First-principles data

Within r²SCAN, sodium calcium iodide (NaCaI$_{3}$) (R$\bar{3}$) is found to have an aa component of the lattice thermal conductivity tensor at room temperature (BTE with r2SCAN force constants) of 0.58 W/mK, a phonon thermal conductivity along b at room temperature from r²SCAN Boltzmann transport calculations of 0.58 W/mK, a κ$_{L}$ along c at room temperature (r2SCAN-BTE) of 0.53 W/mK, a thermal-conductivity-weighted median phonon mean free path at room temperature from r2SCAN BTE calculations of 15.0 nm, an isotope-pure κ$_{ph}$ at room temperature, averaged over directions (BTE, r2SCAN) of 0.57 W/mK and a four-phonon contribution to the total scattering rate of heat-carrying phonons at room temperature (BTE, r2SCAN) of 19.0 %.

Within r²SCAN, ordered CdSn$_{0.5}$Ge$_{0.5}$P$_{2}$ (I$\bar{4}$) is found to have an aa component of the lattice thermal conductivity tensor at room temperature (BTE with r2SCAN force constants) of 13.96 W/mK, a phonon thermal conductivity along b at room temperature from r²SCAN Boltzmann transport calculations of 13.96 W/mK, a κ$_{L}$ along c at room temperature (r2SCAN-BTE) of 12.96 W/mK, a thermal-conductivity-weighted median phonon mean free path at room temperature from r2SCAN BTE calculations of 331.8 nm, an isotope-pure κ$_{ph}$ at room temperature, averaged over directions (BTE, r2SCAN) of 14.23 W/mK and a four-phonon contribution to the total scattering rate of heat-carrying phonons at room temperature (BTE, r2SCAN) of 14.8 %.

Within r²SCAN, ordered BeSn$_{0.5}$Ge$_{0.5}$P$_{2}$ (I$\bar{4}$) is found to have an aa component of the lattice thermal conductivity tensor at room temperature (BTE with r2SCAN force constants) of 41.44 W/mK, a phonon thermal conductivity along b at room temperature from r²SCAN Boltzmann transport calculations of 41.44 W/mK, a κ$_{L}$ along c at room temperature (r2SCAN-BTE) of 35.66 W/mK, a thermal-conductivity-weighted median phonon mean free path at room temperature from r2SCAN BTE calculations of 417.2 nm, an isotope-pure κ$_{ph}$ at room temperature, averaged over directions (BTE, r2SCAN) of 47.01 W/mK and a four-phonon contribution to the total scattering rate of heat-carrying phonons at room temperature (BTE, r2SCAN) of 5.3 %.

Within r²SCAN, CuLi$_{2}$S$_{2}$Se$_{2}$V (Pmn2$_{1}$) is found to have an aa component of the lattice thermal conductivity tensor at room temperature (BTE with r2SCAN force constants) of 4.16 W/mK, a phonon thermal conductivity along b at room temperature from r²SCAN Boltzmann transport calculations of 2.32 W/mK, a κ$_{L}$ along c at room temperature (r2SCAN-BTE) of 3.03 W/mK, a thermal-conductivity-weighted median phonon mean free path at room temperature from r2SCAN BTE calculations of 67.8 nm, an isotope-pure κ$_{ph}$ at room temperature, averaged over directions (BTE, r2SCAN) of 3.20 W/mK and a four-phonon contribution to the total scattering rate of heat-carrying phonons at room temperature (BTE, r2SCAN) of 20.6 %.